Simulation summary

[r²SCAN+rVV10] Ag2GeTeS2 (space group Imm2), (121) surface: surface energy σ = 0.45 J/m2
[DFT (r2SCAN)] Li2 Mg3 Si2 (space group #160): bulk modulus K = 52 GPa
[hybrid DFT (HSE06)] As1 Bi2 Se2 (space group #12): calculated Eg^dir = 0.54 eV
[DFT (r2SCAN)] C1 O5 Ti4 (space group #12), (100) face: workfunction = 3.35 eV
[a hydrogen-like model (on r²SCAN+rVV10's band mass)] wurtzite InSb (space group P63mc), Sr on In's site (remark: a hydrogen-like estimate): acceptor ionization energy = 0.03 eV, ionization energy of the deepest defect level, measured from the nearer band edge = 0.03 eV
[BEEF-vdW, on RPBE's structures] AlV2O4 (space group Fd-3m), (001) surface: ΔE_CO* (BEEF-vdW) = -1.14 eV
[r²SCAN+rVV10] As1 Ga1 Sc2 (space group #63): bulk modulus K = 86 GPa
[DFT (PBEsol)] C3 Hf4 Sn1 (space group #194): density = 12.35 g/cm³, energy above the convex hull of competing phases = 1 meV per atom, electronic DOS g(EF) = 0.27 per eV per atom
[band alignment in G0W0 (on r²SCAN's bands)] ordered Mg0.2Cd0.8S (space group #82), (210) face: E_vac − E_VBM (G0W0, lowest-energy surface) = 7.33 eV, G0W0 electron affinity = 4.42 eV
[HSE06, as a correction to r²SCAN+rVV10] Ba2 N5 W2 (space group #12), (001) face: HSE06 depth of the valence band maximum below the vacuum level = 1.74 eV, EA (HSE06, most stable surface) = 1.08 eV
[r²SCAN+rVV10] Ca1 Cd1 Ga1 (space group #12): total magnetic moment per atom = 0.00 μ_B/atom
[DFT (r2SCAN)] C4 Ta2 Ti3 (space group #12): formation energy = -0.88 eV atom⁻¹